r²SCAN gives the (110) surface of MgHf3N (Cmcm) (6.3 Å film) a mean distance to the nearest neighbour of 2.297 Å, a distance between the film's outermost nuclei of 5.479 Å and a shortest distance between two atoms of 2.002 Å. GGA-PBEsol gives a (11-20)-oriented Sn2Cd2MgSe5 surface (No. 160) (4.1-Å-thick slab) a mean distance to the nearest neighbour of 2.611 Å, a distance between the film's outermost nuclei of 2.988 Å and a shortest distance between two atoms of 2.518 Å. r²SCAN gives the (100) surface of ZrRu2Si2 (I4/mmm) (8.1 Å film) a mean distance to the nearest neighbour of 2.457 Å, a distance between the film's outermost nuclei of 6.225 Å and a shortest distance between two atoms of 2.310 Å. r²SCAN gives a (010)-oriented RuBa2O2Se2 surface (No. 12) (8.0-Å-thick slab) a mean distance to the nearest neighbour of 2.234 Å, a distance between the film's outermost nuclei of 6.579 Å and a shortest distance between two atoms of 1.832 Å. r²SCAN predicts that a (11-20)-oriented Ir2HfSc2 surface (No. 164) (6.7-Å-thick slab) has a mean distance to the nearest neighbour of 2.663 Å, a distance between the film's outermost nuclei of 4.562 Å and a shortest distance between two atoms of 2.623 Å. r²SCAN gives a (010)-oriented InMgCsAs2 surface (No. 12) (8.8-Å-thick slab) a mean distance to the nearest neighbour of 2.791 Å, a distance between the film's outermost nuclei of 7.261 Å and a shortest distance between two atoms of 2.516 Å. GGA-PBEsol predicts that a (11-20) thin film of PbAgLa (thickness ≈ 7 Å, Au substituted for the outermost Ag) has a mean distance to the nearest neighbour of 2.955 Å, a height between the outermost atoms of 5.405 Å and a distance from a replaced site to the nearest atom of the rest of the film of 2.894 Å. GGA-PBEsol gives a (10-11)-oriented Co6Nb6Ta surface (No. 166) (8.4-Å-thick slab) a mean distance to the nearest neighbour of 2.482 Å, a distance between the film's outermost nuclei of 7.501 Å and a shortest distance between two atoms of 2.351 Å. r²SCAN gives a (010)-oriented Cu2Ca2Si surface (No. 15) (11.0-Å-thick slab) a mean distance to the nearest neighbour of 2.592 Å, a distance between the film's outermost nuclei of 9.873 Å and a shortest distance between two atoms of 2.290 Å. r²SCAN predicts that a (11-20)-oriented Sc2SiS surface (No. 166) (9.2-Å-thick slab) has a mean distance to the nearest neighbour of 2.614 Å, a distance between the film's outermost nuclei of 7.938 Å and a shortest distance between two atoms of 2.556 Å. r²SCAN predicts that a (11-20)-oriented V2CGe surface (No. 160) (4.4-Å-thick slab) has a mean distance to the nearest neighbour of 2.072 Å, a distance between the film's outermost nuclei of 3.127 Å and a shortest distance between two atoms of 1.883 Å. r²SCAN gives the (110) surface of tungsten dioxide (WO2) (No. 225) (5.2-Å-thick slab) a mean distance to the nearest neighbour of 2.053 Å, a distance between the film's outermost nuclei of 3.511 Å and a shortest distance between two atoms of 2.002 Å. r²SCAN predicts that the (100) surface of CaNbIr2Al (I-4m2) (6.2 Å film) has a mean distance to the nearest neighbour of 2.603 Å, a distance between the film's outermost nuclei of 4.115 Å and a shortest distance between two atoms of 2.437 Å. r²SCAN gives the (101) surface of YHfNi (P4/nmm) (14.6 Å film) a mean distance to the nearest neighbour of 2.601 Å, a distance between the film's outermost nuclei of 13.11 Å and a shortest distance between two atoms of 2.511 Å. GGA-PBEsol predicts that a (10-10)-oriented Mn2Ge surface (No. 189) (11.1-Å-thick slab) has a mean distance to the nearest neighbour of 2.419 Å, a distance between the film's outermost nuclei of 9.327 Å and a shortest distance between two atoms of 2.352 Å. r2SCAN+D3(BJ) predicts that a 2D sheet of Mo2NbS5Se (No. 8) (2-layer) has a mean distance to the nearest neighbour of 2.421 Å, a height between the outermost atoms of 9.370 Å and a mean spacing of the layers of 6.101 Å.